Relaxed structures from a DFT study of a neutral Te atom on Si's site in clean Si(001)-2×1, strained by −3.0% in its plane

They can include metastable forms and reference structures, such as a clean host or a free molecule. Learned potentials proposed many of the starting structures, and made any amorphous part.

A slab (H32Si223Te), relaxed in r2SCAN+rVV10 with the first 64 atoms held:
256
Lattice="14.9135 0 0 0 14.9135 0 0 0 32.5" pbc="T T F"
H 1.111 1.864 6
H 2.618 1.864 6
H 4.839 1.864 6
H 6.346 1.864 6
H 8.568 1.864 6
H 10.074 1.864 6
H 12.296 1.864 6
H 13.803 1.864 6
H 1.111 5.593 6
H 2.618 5.593 6
H 4.839 5.593 6
H 6.346 5.593 6
H 8.568 5.593 6
H 10.074 5.593 6
H 12.296 5.593 6
H 13.803 5.593 6
H 1.111 9.321 6
H 2.618 9.321 6
H 4.839 9.321 6
H 6.346 9.321 6
H 8.568 9.321 6
H 10.074 9.321 6
H 12.296 9.321 6
H 13.803 9.321 6
H 1.111 13.049 6
H 2.618 13.049 6
H 4.839 13.049 6
H 6.346 13.049 6
H 8.568 13.049 6
H 10.074 13.049 6
H 12.296 13.049 6
H 13.803 13.049 6
Si 0 1.864 6.993
Si 3.728 1.864 6.993
Si 7.457 1.864 6.993
Si 11.185 1.864 6.993
Si 0 5.593 6.993
Si 3.728 5.593 6.993
Si 7.457 5.593 6.993
Si 11.185 5.593 6.993
Si 0 9.321 6.993
Si 3.728 9.321 6.993
Si 7.457 9.321 6.993
Si 11.185 9.321 6.993
Si 0 13.049 6.993
Si 3.728 13.049 6.993
Si 7.457 13.049 6.993
Si 11.185 13.049 6.993
Si 0 0 8.38
Si 3.728 0 8.38
Si 7.457 0 8.38
Si 11.185 0 8.38
Si 0 3.728 8.38
Si 3.728 3.728 8.38
Si 7.457 3.728 8.38
Si 11.185 3.728 8.38
Si 0 7.457 8.38
Si 3.728 7.457 8.38
Si 7.457 7.457 8.38
Si 11.185 7.457 8.38
Si 0 11.185 8.38
Si 3.728 11.185 8.38
Si 7.457 11.185 8.38
Si 11.185 11.185 8.38
Si 1.864 0.002 9.763
Si 5.592 0 9.772
Si 9.321 0 9.764
Si 13.049 0 9.772
Si 1.864 3.728 9.764
Si 5.593 3.728 9.772
Si 9.321 3.728 9.764
Si 13.05 3.728 9.772
Si 1.864 7.457 9.764
Si 5.592 7.457 9.772
Si 9.321 7.457 9.764
Si 13.049 7.457 9.772
Si 1.864 11.184 9.763
Si 5.593 11.185 9.772
Si 9.321 11.185 9.764
Si 13.05 11.185 9.772
Si 1.864 5.593 11.148
Si 9.321 5.593 11.149
Si 1.864 13.049 11.144
Si 9.321 13.049 11.149
Si 1.864 1.865 11.15
Si 5.591 1.864 11.164
Si 9.321 1.864 11.15
Si 13.05 1.864 11.164
Si 5.592 5.593 11.164
Si 13.05 5.593 11.164
Si 1.864 9.32 11.15
Si 5.592 9.321 11.164
Si 9.321 9.321 11.15
Si 13.051 9.321 11.164
Si 5.592 13.049 11.164
Si 13.05 13.049 11.164
Si 0.008 1.864 12.547
Si 3.719 1.865 12.547
Si 7.464 1.862 12.545
Si 11.178 1.863 12.546
Si 0.01 5.593 12.545
Si 3.719 5.592 12.545
Si 7.465 5.593 12.545
Si 11.177 5.593 12.545
Si 0.009 9.32 12.547
Si 3.72 9.322 12.547
Si 7.464 9.322 12.546
Si 11.178 9.323 12.545
Si 3.716 13.048 12.543
Si 7.465 13.049 12.545
Si 11.177 13.049 12.545
Si 0.012 13.051 12.543
Si 7.472 -0.001 13.936
Si 11.174 -0.001 13.935
Si 0.015 3.729 13.934
Si 3.709 3.73 13.937
Si 7.465 3.728 13.933
Si 11.17 3.728 13.934
Si 0.019 7.455 13.937
Si 3.713 7.456 13.934
Si 7.472 7.457 13.934
Si 11.177 7.458 13.933
Si 0.019 11.188 13.932
Si 3.709 11.187 13.935
Si 7.468 11.186 13.935
Si 11.17 11.186 13.936
Si 0.019 14.912 13.935
Si 3.709 14.911 13.932
Si 5.588 3.728 15.299
Si 9.315 3.724 15.347
Si 13.049 3.728 15.294
Si 5.593 7.457 15.294
Si 9.326 7.461 15.347
Si 13.054 7.457 15.299
Si 5.587 11.193 15.295
Si 13.054 11.194 15.29
Si 5.588 14.904 15.29
Si 13.054 14.906 15.295
Si 1.866 0.001 15.357
Si 1.86 3.729 15.358
Si 1.868 7.457 15.358
Si 1.862 11.184 15.357
Si 9.318 11.188 15.351
Si 9.324 14.91 15.351
Si 5.573 1.854 16.664
Si 13.06 1.86 16.666
Si 5.585 5.595 16.677
Si 9.321 5.593 16.74
Si 13.057 5.59 16.677
Si 5.582 9.325 16.666
Si 13.069 9.331 16.664
Si 13.051 13.047 16.684
Si 5.591 13.051 16.684
Si 1.86 1.867 16.761
Si 9.316 1.863 16.75
Si 1.864 5.593 16.759
Si 1.868 9.319 16.761
Si 9.325 9.322 16.751
Si 1.864 13.049 16.756
Si 9.321 13.049 16.756
Si 7.399 1.834 18.083
Si 11.232 1.848 18.085
Si 3.763 1.867 18.113
Si 14.87 1.862 18.113
Si 3.766 5.591 18.114
Si 7.421 5.599 18.092
Si 11.22 5.586 18.092
Si 14.876 5.594 18.114
Si 3.772 9.323 18.113
Si 7.41 9.337 18.085
Si 14.879 9.319 18.113
Si 11.243 9.351 18.083
Si 11.222 13.044 18.11
Si 14.878 13.048 18.11
Si 3.763 13.051 18.11
Si 7.42 13.054 18.109
Si 7.351 3.713 19.446
Si 11.291 7.472 19.446
Si 3.766 0.002 19.499
Si 11.226 -0.001 19.493
Si 3.801 3.73 19.509
Si 11.3 3.714 19.475
Si 14.863 3.73 19.502
Si 3.779 7.455 19.502
Si 7.342 7.471 19.475
Si 14.841 7.455 19.509
Si 3.806 11.188 19.503
Si 7.416 11.186 19.492
Si 11.26 11.187 19.515
Si 14.876 11.183 19.499
Si 7.382 14.911 19.515
Si 14.836 14.911 19.503
Si 9.312 3.515 20.622
Si 9.329 7.67 20.622
Si 1.844 0.002 20.781
Si 1.873 3.725 20.78
Si 1.855 7.461 20.78
Si 1.884 11.184 20.781
Si 9.331 11.191 20.787
Si 9.311 14.908 20.788
Si 5.562 0.002 21.004
Si 5.613 3.726 21.018
Si 13.072 3.721 21.026
Si 5.57 7.464 21.026
Si 13.029 7.459 21.018
Si 5.622 11.19 20.994
Si 13.08 11.183 21.004
Si 13.02 14.909 20.994
Si 1.864 5.593 22.138
Te 9.321 5.592 22.079
Si 1.864 13.05 22.146
Si 9.306 1.828 22.198
Si 1.858 1.864 22.154
Si 1.87 9.322 22.154
Si 9.336 9.357 22.198
Si 9.321 13.049 22.157
Si 13.047 1.846 22.434
Si 5.59 1.862 22.438
Si 5.596 5.591 22.449
Si 13.046 5.594 22.449
Si 5.594 9.339 22.433
Si 13.052 9.323 22.439
Si 5.595 13.049 22.424
Si 13.047 13.05 22.424
Si 0.092 1.733 23.716
Si 7.544 1.78 23.727
Si 3.626 1.991 23.713
Si 11.094 1.967 23.72
Si 3.62 5.476 23.708
Si 0.109 5.708 23.708
Si 0.102 9.194 23.713
Si 7.547 9.219 23.72
Si 11.098 9.405 23.727
Si 3.636 9.451 23.716
Si 3.634 12.935 23.705
Si 11.091 12.929 23.705
Si 0.095 13.163 23.705
Si 7.551 13.17 23.705
Si 11.196 5.499 23.924
Si 7.446 5.685 23.924
Si 2.737 0.003 24.456
Si 0.981 3.717 24.468
Si 2.747 7.468 24.467
Si 0.992 11.182 24.456
Si 8.447 11.199 24.465
Si 10.196 14.9 24.466
Si 8.361 3.708 24.682
Si 10.28 7.477 24.681
Si 8 0.004 25.222
Si 3.19 11.197 25.248
Si 10.642 11.181 25.222
Si 0.539 14.901 25.248
Si 3.184 3.734 25.251
Si 10.632 3.684 25.283
Si 0.544 7.451 25.251
Si 8.01 7.501 25.283

A slab (H32Si223Te), relaxed in r2SCAN+rVV10 with the first 64 atoms held:
256
Lattice="14.9135 0 0 0 14.9135 0 0 0 32.5" pbc="T T F"
H 1.111 1.864 6
H 2.618 1.864 6
H 4.839 1.864 6
H 6.346 1.864 6
H 8.568 1.864 6
H 10.074 1.864 6
H 12.296 1.864 6
H 13.803 1.864 6
H 1.111 5.593 6
H 2.618 5.593 6
H 4.839 5.593 6
H 6.346 5.593 6
H 8.568 5.593 6
H 10.074 5.593 6
H 12.296 5.593 6
H 13.803 5.593 6
H 1.111 9.321 6
H 2.618 9.321 6
H 4.839 9.321 6
H 6.346 9.321 6
H 8.568 9.321 6
H 10.074 9.321 6
H 12.296 9.321 6
H 13.803 9.321 6
H 1.111 13.049 6
H 2.618 13.049 6
H 4.839 13.049 6
H 6.346 13.049 6
H 8.568 13.049 6
H 10.074 13.049 6
H 12.296 13.049 6
H 13.803 13.049 6
Si 0 1.864 6.993
Si 3.728 1.864 6.993
Si 7.457 1.864 6.993
Si 11.185 1.864 6.993
Si 0 5.593 6.993
Si 3.728 5.593 6.993
Si 7.457 5.593 6.993
Si 11.185 5.593 6.993
Si 0 9.321 6.993
Si 3.728 9.321 6.993
Si 7.457 9.321 6.993
Si 11.185 9.321 6.993
Si 0 13.049 6.993
Si 3.728 13.049 6.993
Si 7.457 13.049 6.993
Si 11.185 13.049 6.993
Si 0 0 8.38
Si 3.728 0 8.38
Si 7.457 0 8.38
Si 11.185 0 8.38
Si 0 3.728 8.38
Si 3.728 3.728 8.38
Si 7.457 3.728 8.38
Si 11.185 3.728 8.38
Si 0 7.457 8.38
Si 3.728 7.457 8.38
Si 7.457 7.457 8.38
Si 11.185 7.457 8.38
Si 0 11.185 8.38
Si 3.728 11.185 8.38
Si 7.457 11.185 8.38
Si 11.185 11.185 8.38
Si 1.864 0.001 9.763
Si 5.592 0 9.772
Si 9.321 0 9.764
Si 13.049 0 9.772
Si 1.864 3.728 9.763
Si 5.593 3.728 9.772
Si 9.321 3.728 9.764
Si 13.05 3.728 9.772
Si 1.864 7.457 9.764
Si 5.592 7.457 9.772
Si 9.321 7.457 9.764
Si 13.049 7.457 9.772
Si 1.864 11.184 9.763
Si 5.592 11.185 9.772
Si 9.321 11.185 9.764
Si 13.05 11.185 9.772
Si 1.864 1.864 11.149
Si 9.321 1.864 11.15
Si 1.864 5.593 11.147
Si 9.321 5.593 11.149
Si 1.864 9.321 11.149
Si 9.321 9.321 11.15
Si 1.864 13.049 11.144
Si 9.321 13.049 11.149
Si 5.591 1.864 11.164
Si 13.05 1.864 11.164
Si 5.591 5.593 11.164
Si 13.05 5.593 11.164
Si 5.592 9.321 11.164
Si 13.05 9.321 11.164
Si 5.591 13.049 11.165
Si 13.05 13.049 11.165
Si 0.01 1.863 12.546
Si 3.719 1.864 12.547
Si 7.464 1.862 12.546
Si 11.178 1.863 12.545
Si 0.01 5.593 12.545
Si 3.718 5.592 12.545
Si 7.465 5.593 12.545
Si 11.177 5.593 12.545
Si 0.01 9.321 12.547
Si 3.719 9.322 12.546
Si 7.464 9.322 12.546
Si 11.178 9.323 12.545
Si 0.013 13.05 12.543
Si 3.715 13.048 12.543
Si 7.465 13.05 12.545
Si 11.177 13.049 12.545
Si 7.473 -0.001 13.936
Si 11.175 -0.001 13.935
Si 0.016 3.728 13.934
Si 3.708 3.729 13.936
Si 7.465 3.728 13.933
Si 11.169 3.728 13.934
Si 0.021 7.455 13.936
Si 3.713 7.457 13.933
Si 7.473 7.457 13.934
Si 11.177 7.458 13.933
Si 0.018 11.187 13.933
Si 3.707 11.187 13.936
Si 7.467 11.186 13.935
Si 11.169 11.186 13.936
Si 0.021 14.912 13.935
Si 3.71 14.911 13.933
Si 5.586 3.728 15.296
Si 9.316 3.724 15.347
Si 13.05 3.726 15.293
Si 5.592 7.459 15.292
Si 9.326 7.461 15.347
Si 13.056 7.457 15.296
Si 5.585 11.193 15.295
Si 13.053 11.193 15.29
Si 5.589 14.906 15.29
Si 13.057 14.906 15.295
Si 1.867 0.002 15.36
Si 1.86 3.729 15.358
Si 1.868 7.456 15.358
Si 1.861 11.183 15.36
Si 9.316 11.188 15.352
Si 9.326 14.911 15.352
Si 5.575 1.856 16.664
Si 13.061 1.859 16.666
Si 5.582 5.596 16.672
Si 9.321 5.593 16.74
Si 13.06 5.59 16.672
Si 5.581 9.326 16.666
Si 13.067 9.329 16.664
Si 13.052 13.047 16.683
Si 5.59 13.052 16.683
Si 1.863 1.867 16.763
Si 9.318 1.863 16.75
Si 1.864 5.593 16.76
Si 1.866 9.318 16.763
Si 9.323 9.322 16.75
Si 1.864 13.049 16.759
Si 9.321 13.049 16.757
Si 7.401 1.839 18.083
Si 11.234 1.847 18.086
Si 3.767 1.869 18.115
Si 14.872 1.863 18.114
Si 3.767 5.592 18.115
Si 7.417 5.599 18.087
Si 11.225 5.586 18.087
Si 14.875 5.593 18.115
Si 3.771 9.322 18.114
Si 7.408 9.338 18.086
Si 11.241 9.345 18.083
Si 14.875 9.316 18.115
Si 11.224 13.042 18.109
Si 14.877 13.046 18.112
Si 3.765 13.053 18.112
Si 7.418 13.057 18.109
Si 7.358 3.717 19.447
Si 11.284 7.468 19.448
Si 3.771 0.005 19.504
Si 7.38 0.001 19.511
Si 3.812 3.733 19.512
Si 11.309 3.717 19.469
Si 14.867 3.73 19.505
Si 3.775 7.456 19.505
Si 7.334 7.468 19.47
Si 14.831 7.452 19.512
Si 3.808 11.188 19.503
Si 7.416 11.19 19.492
Si 11.262 11.184 19.511
Si 14.871 11.181 19.504
Si 11.226 14.909 19.493
Si 14.835 14.91 19.503
Si 9.325 3.534 20.615
Si 9.316 7.651 20.616
Si 1.844 0.004 20.777
Si 9.309 0 20.78
Si 1.882 3.726 20.779
Si 1.847 7.461 20.779
Si 1.884 11.184 20.777
Si 9.332 11.185 20.78
Si 5.568 0.01 21.009
Si 5.622 3.732 21.023
Si 13.075 3.724 21.026
Si 5.567 7.461 21.026
Si 13.02 7.453 21.023
Si 5.622 11.192 20.994
Si 13.074 11.175 21.009
Si 13.02 14.907 20.994
Si 1.864 5.593 22.14
Te 9.321 5.593 22.097
Si 1.864 13.051 22.142
Si 9.306 1.839 22.18
Si 1.861 1.865 22.154
Si 1.866 9.323 22.153
Si 9.336 9.347 22.181
Si 9.321 13.049 22.151
Si 13.037 1.847 22.432
Si 5.61 1.868 22.448
Si 5.605 9.338 22.432
Si 13.032 9.317 22.449
Si 13.042 13.046 22.424
Si 5.6 13.052 22.424
Si 5.617 5.596 22.46
Si 13.024 5.588 22.46
Si 0.086 1.734 23.714
Si 7.573 1.827 23.734
Si 3.636 1.992 23.712
Si 11.084 1.99 23.719
Si 3.629 5.478 23.705
Si 0.099 5.704 23.705
Si 0.092 9.192 23.713
Si 7.557 9.196 23.719
Si 3.641 9.449 23.712
Si 11.069 9.359 23.734
Si 3.635 12.937 23.702
Si 11.087 12.928 23.715
Si 0.093 13.159 23.701
Si 7.555 13.17 23.715
Si 11.18 5.484 23.954
Si 7.461 5.699 23.954
Si 2.735 0.006 24.453
Si 0.985 3.716 24.46
Si 2.742 7.466 24.457
Si 0.992 11.177 24.454
Si 8.46 11.188 24.457
Si 10.183 14.911 24.457
Si 8.28 3.73 24.874
Si 10.362 7.454 24.873
Si 7.987 0.024 25.213
Si 3.185 3.735 25.247
Si 0.542 7.447 25.246
Si 3.192 11.196 25.244
Si 10.655 11.161 25.214
Si 0.536 14.9 25.244
Si 10.637 3.677 25.312
Si 8.005 7.508 25.311

A slab (H32Si223Te), relaxed in r2SCAN+rVV10 with the first 64 atoms held:
256
Lattice="14.9135 0 0 0 14.9135 0 0 0 32.5" pbc="T T F"
H 1.111 1.864 6
H 2.618 1.864 6
H 4.839 1.864 6
H 6.346 1.864 6
H 8.568 1.864 6
H 10.074 1.864 6
H 12.296 1.864 6
H 13.803 1.864 6
H 1.111 5.593 6
H 2.618 5.593 6
H 4.839 5.593 6
H 6.346 5.593 6
H 8.568 5.593 6
H 10.074 5.593 6
H 12.296 5.593 6
H 13.803 5.593 6
H 1.111 9.321 6
H 2.618 9.321 6
H 4.839 9.321 6
H 6.346 9.321 6
H 8.568 9.321 6
H 10.074 9.321 6
H 12.296 9.321 6
H 13.803 9.321 6
H 1.111 13.049 6
H 2.618 13.049 6
H 4.839 13.049 6
H 6.346 13.049 6
H 8.568 13.049 6
H 10.074 13.049 6
H 12.296 13.049 6
H 13.803 13.049 6
Si 0 1.864 6.993
Si 3.728 1.864 6.993
Si 7.457 1.864 6.993
Si 11.185 1.864 6.993
Si 0 5.593 6.993
Si 3.728 5.593 6.993
Si 7.457 5.593 6.993
Si 11.185 5.593 6.993
Si 0 9.321 6.993
Si 3.728 9.321 6.993
Si 7.457 9.321 6.993
Si 11.185 9.321 6.993
Si 0 13.049 6.993
Si 3.728 13.049 6.993
Si 7.457 13.049 6.993
Si 11.185 13.049 6.993
Si 0 0 8.38
Si 3.728 0 8.38
Si 7.457 0 8.38
Si 11.185 0 8.38
Si 0 3.728 8.38
Si 3.728 3.728 8.38
Si 7.457 3.728 8.38
Si 11.185 3.728 8.38
Si 0 7.457 8.38
Si 3.728 7.457 8.38
Si 7.457 7.457 8.38
Si 11.185 7.457 8.38
Si 0 11.185 8.38
Si 3.728 11.185 8.38
Si 7.457 11.185 8.38
Si 11.185 11.185 8.38
Si 1.864 0.001 9.763
Si 5.593 0 9.772
Si 9.321 0 9.764
Si 13.05 0 9.772
Si 1.864 3.728 9.764
Si 5.592 3.728 9.772
Si 9.321 3.728 9.764
Si 13.049 3.728 9.772
Si 1.864 7.457 9.764
Si 5.593 7.457 9.772
Si 9.321 7.457 9.764
Si 13.05 7.457 9.772
Si 1.864 11.184 9.763
Si 5.592 11.185 9.772
Si 9.321 11.185 9.764
Si 13.049 11.185 9.772
Si 9.321 1.864 11.15
Si 1.864 5.593 11.148
Si 9.321 5.593 11.149
Si 9.321 9.321 11.15
Si 1.864 13.049 11.144
Si 9.321 13.049 11.149
Si 1.864 1.865 11.15
Si 5.592 1.864 11.164
Si 13.051 1.864 11.164
Si 5.591 5.593 11.163
Si 13.05 5.593 11.163
Si 1.864 9.321 11.15
Si 5.591 9.321 11.164
Si 13.05 9.321 11.164
Si 5.592 13.049 11.164
Si 13.05 13.05 11.164
Si 0.009 1.864 12.547
Si 3.72 1.863 12.547
Si 7.465 1.863 12.545
Si 11.178 1.862 12.545
Si 0.009 5.592 12.545
Si 3.719 5.593 12.545
Si 7.464 5.593 12.545
Si 11.178 5.593 12.544
Si 0.008 9.322 12.547
Si 3.72 9.321 12.547
Si 7.464 9.323 12.545
Si 11.177 9.322 12.545
Si 0.012 13.049 12.542
Si 3.717 13.05 12.542
Si 7.465 13.049 12.545
Si 11.177 13.05 12.545
Si 7.468 -0.001 13.935
Si 11.17 -0.001 13.936
Si 0.019 3.729 13.937
Si 3.714 3.729 13.934
Si 7.472 3.728 13.934
Si 11.177 3.728 13.933
Si 0.015 7.456 13.934
Si 3.71 7.456 13.937
Si 7.465 7.457 13.933
Si 11.17 7.457 13.934
Si 0.019 11.187 13.935
Si 3.71 11.188 13.932
Si 7.472 11.186 13.936
Si 11.174 11.186 13.935
Si 0.018 14.911 13.932
Si 3.71 14.911 13.935
Si 5.593 3.728 15.294
Si 9.326 3.724 15.346
Si 13.053 3.727 15.299
Si 5.589 7.458 15.299
Si 9.316 7.461 15.346
Si 13.049 7.457 15.294
Si 5.589 11.194 15.291
Si 13.054 11.192 15.295
Si 5.588 14.907 15.295
Si 13.053 14.905 15.291
Si 1.863 0.001 15.356
Si 1.868 3.728 15.357
Si 1.86 7.457 15.357
Si 1.866 11.184 15.356
Si 9.325 11.188 15.352
Si 9.317 14.911 15.352
Si 5.582 1.86 16.668
Si 9.323 1.864 16.75
Si 13.066 1.854 16.667
Si 5.585 5.591 16.675
Si 9.321 5.592 16.741
Si 13.057 5.595 16.675
Si 5.576 9.332 16.667
Si 9.319 9.321 16.75
Si 13.06 9.325 16.668
Si 5.591 13.048 16.683
Si 13.05 13.05 16.684
Si 1.867 1.866 16.759
Si 1.864 5.592 16.758
Si 1.861 9.319 16.759
Si 1.864 13.049 16.754
Si 9.321 13.049 16.757
Si 7.41 1.847 18.088
Si 11.238 1.835 18.086
Si 3.77 1.863 18.113
Si 14.879 1.863 18.111
Si 3.766 5.595 18.112
Si 7.421 5.584 18.092
Si 11.222 5.601 18.092
Si 14.876 5.59 18.113
Si 3.763 9.322 18.111
Si 7.404 9.35 18.085
Si 11.232 9.338 18.088
Si 14.872 9.321 18.113
Si 7.42 13.044 18.11
Si 14.879 13.048 18.108
Si 3.763 13.05 18.108
Si 11.222 13.054 18.11
Si 11.288 3.716 19.447
Si 7.354 7.469 19.446
Si 3.777 3.732 19.501
Si 7.34 3.714 19.477
Si 14.84 3.728 19.506
Si 3.802 7.457 19.506
Si 11.302 7.471 19.477
Si 14.866 7.453 19.502
Si 3.766 11.187 19.498
Si 7.384 11.187 19.515
Si 11.226 11.187 19.496
Si 14.838 11.187 19.502
Si 3.804 14.912 19.502
Si 7.416 14.911 19.495
Si 11.258 14.911 19.516
Si 14.875 14.912 19.498
Si 9.328 3.517 20.625
Si 9.314 7.669 20.625
Si 1.883 0 20.781
Si 1.853 3.726 20.78
Si 1.876 7.46 20.78
Si 1.846 11.186 20.781
Si 9.311 11.194 20.791
Si 9.33 14.906 20.791
Si 13.08 -0.001 21.002
Si 5.567 3.722 21.026
Si 13.029 3.727 21.014
Si 5.614 7.458 21.014
Si 13.075 7.463 21.026
Si 5.562 11.186 21.002
Si 13.023 11.19 20.993
Si 5.619 14.909 20.993
Si 1.87 1.864 22.148
Si 1.865 5.593 22.141
Te 9.324 5.593 22.095
Si 1.86 9.322 22.148
Si 9.336 1.827 22.193
Si 9.308 9.359 22.193
Si 1.864 13.05 22.151
Si 9.321 13.05 22.165
Si 5.594 1.845 22.432
Si 13.052 1.861 22.431
Si 5.594 5.596 22.447
Si 13.05 5.589 22.449
Si 5.59 9.323 22.43
Si 13.05 9.339 22.431
Si 13.05 13.047 22.425
Si 5.592 13.051 22.425
Si 3.635 1.739 23.713
Si 11.102 1.779 23.721
Si 0.103 1.984 23.704
Si 7.55 1.958 23.712
Si 0.109 5.47 23.713
Si 3.621 5.714 23.712
Si 3.627 9.201 23.704
Si 11.094 9.227 23.711
Si 0.095 9.444 23.713
Si 7.54 9.408 23.721
Si 0.094 12.927 23.709
Si 7.547 12.928 23.711
Si 3.634 13.171 23.708
Si 11.095 13.171 23.71
Si 7.446 5.494 23.92
Si 11.2 5.684 23.925
Si 2.748 3.722 24.467
Si 0.983 7.461 24.467
Si 2.74 11.188 24.456
Si 10.194 11.204 24.465
Si 0.989 14.91 24.455
Si 8.45 14.894 24.465
Si 10.289 3.706 24.681
Si 8.362 7.477 24.665
Si 10.647 0.008 25.221
Si 0.545 3.722 25.248
Si 3.186 7.462 25.247
Si 0.542 11.187 25.248
Si 7.997 11.176 25.221
Si 3.187 14.911 25.248
Si 8.022 3.672 25.275
Si 10.623 7.512 25.272
